Zn$_3$Cu$_2$Ta (110) surface (#123), 4.0 Å slab
functional: DFT (LDA)
remark: doubtful: it includes the strain energy of another functional's geometry
surface formation energy: 2.24 J m⁻²

RuLa$_2$Ca (100) surface (#12), 12.6 Å slab
functional: DFT (r2SCAN)
surface formation energy: 0.44 J m⁻²

AlPt$_4$Sc$_2$Ge (010) surface (#38), 5.3 Å slab
functional: MACE-MPA-0 (machine-learned potential)
surface formation energy: 1.57 J m⁻²

RhZrSc$_4$ (110) surface (#12), 12.6 Å slab
functional: BEEF-vdW
remark: doubtful: it includes the strain energy of another functional's geometry
surface formation energy: 1.52 J m⁻²

PbKF$_2$Br (100) surface (#63), 8.9 Å slab
functional: HISS
remark: doubtful: it includes the strain energy of another functional's geometry
surface formation energy: 0.29 J m⁻²

SrO$_2$ (100) surface (#63), 5.2 Å slab
functional: DFT (r2SCAN)
surface formation energy: 0.43 J m⁻²

IrSc$_6$Sb$_2$ (10$\bar{1}$0) surface (#189), 13.2 Å slab
functional: r²SCAN+SOC
remark: doubtful: it includes the strain energy of another functional's geometry
surface formation energy: 1.01 J m⁻²

Ni$_2$Pt$_2$CoMn (001) surface (#10), 19.0 Å slab
functional: hybrid DFT (HSE06)
remark: doubtful: it includes the strain energy of another functional's geometry
surface formation energy: 1.25 J m⁻²

Mo$_4$W$_3$Ta$_4$ (100) surface (#12), 14.3 Å slab
functional: PET-OMAD-S (machine-learned potential)
surface formation energy: 3.24 J m⁻²

MoScO$_2$ (11$\bar{2}$0) surface (#166), 4.5 Å slab
functional: DFT-PBEsol
remark: doubtful: a missing or small moment may come from starting with too little spin, or none
surface formation energy: 0.92 J m⁻²

CdBa$_2$P$_2$ (110) surface (#36), 12.9 Å slab
functional: DFT-PBEsol
surface formation energy: 0.81 J m⁻²

Al$_3$Ga$_2$PtSc$_3$ (10$\bar{1}$0) surface (#189), 11.5 Å slab
functional: DFT-PBEsol
surface formation energy: 1.79 J m⁻²

Zn$_2$Pt$_3$Ti$_2$ (0001) surface (#166), 13.2 Å slab
functional: DFT (LDA)
remark: doubtful: it includes the strain energy of another functional's geometry
surface formation energy: 1.08 J m⁻²

AlPt$_2$Mn (110) surface (#123), 8.0 Å slab
functional: hybrid DFT (HSE06)
remark: not the ground state; doubtful: it includes the strain energy of another functional's geometry
surface formation energy: 1.66 J m⁻²

WRuO$_5$ (100) surface (#51), 5.8 Å slab
functional: hybrid DFT (HSE06)
remark: doubtful: it includes the strain energy of another functional's geometry
surface formation energy: 1.11 J m⁻²

Sn$_4$MgTe$_5$ (11$\bar{2}$0) surface (#166), 4.4 Å slab
functional: DFT (r2SCAN)
surface formation energy: 0.14 J m⁻²